{"formula": "SnSi2O6", "sg": "#5", "xc": "rev-vdW-DF2", "directionally averaged hole effective mass (harmonic mean) [m_0]": 2.756}
{"formula": "Mg2CdZn2O5", "sg": "#160", "case": "+3% axial strain in the [0001] direction", "xc": "r2SCAN", "directionally averaged hole effective mass (harmonic mean) [m_0]": 0.900, "strain-induced change in total energy [meV atom⁻¹]": 6.758, "uniaxial stress (+ tensile, − compressive) [GPa]": 5.878}
{"formula": "ZnSiO3", "sg": "R32", "xc": "PBE", "remark": "doubtful", "directionally averaged hole effective mass (harmonic mean) [m_0]": 1.295}
{"formula": "CuAu-ordered Ga2PAs", "xc": "PBE", "directionally averaged hole effective mass (harmonic mean) [m_0]": 0.110}
{"formula": "SrSc2ZrO6", "sg": "#155", "xc": "PBE", "directionally averaged hole effective mass (harmonic mean) [m_0]": 0.871}
{"formula": "CaAl2HfO6", "sg": "P4/mmm", "xc": "rev-vdW-DF2", "directionally averaged hole effective mass (harmonic mean) [m_0]": 0.817}
{"formula": "Al2PSb", "sg": "#160", "case": "-3% axial strain in the [0001] direction", "xc": "PBE", "directionally averaged hole effective mass (harmonic mean) [m_0]": 0.227, "strain-induced change in total energy [meV atom⁻¹]": 8.267, "uniaxial stress (+ tensile, − compressive) [GPa]": -3.474}
{"formula": "SiO2", "sg": "#56", "xc": "r2SCAN", "remark": "doubtful", "directionally averaged hole effective mass (harmonic mean) [m_0]": 2.284}
{"formula": "InAlGa2S6", "sg": "#8", "xc": "PBEsol", "remark": "doubtful", "directionally averaged hole effective mass (harmonic mean) [m_0]": 1.496}
{"formula": "Pb2F3Cl", "sg": "#160", "xc": "PBE", "remark": "doubtful", "directionally averaged hole effective mass (harmonic mean) [m_0]": 4.000}
{"formula": "VReS4", "case": "two-dimensional crystal, both in-plane lattice constants changed by -1%", "xc": "GLLB-SC", "directionally averaged hole effective mass (harmonic mean) [m_0]": 2.576}
{"formula": "Li2TaNbO6", "sg": "#148", "xc": "PBEsol", "directionally averaged hole effective mass (harmonic mean) [m_0]": 1.716, "polycrystalline shear modulus in the Voigt-Reuss-Hill approximation [GPa]": 99.41, "polycrystalline Young's modulus (Hill) [GPa]": 243.9, "single-crystal elastic constant C11 [GPa]": 270.3, "single-crystal elastic constant C12 [GPa]": 51.69}